DFT results

## amorphous InGaZnO4 of low density (4.75 g/cm³), In atom (bonded to 5 O; 2.96 Å from the defect) at interstitial H (charge +1; as a hydroxyl; nearest metals In at 2.6 Å, In at 2.6 Å, In at 3.0 Å, Ga at 3.0 Å and Zn at 3.3 Å)
LAK on r2SCAN geometries results
remark: such values missed their lab check, which had only other elements; a learned potential made the glass
¹¹⁵In quadrupolar coupling constant C_Q: 252 MHz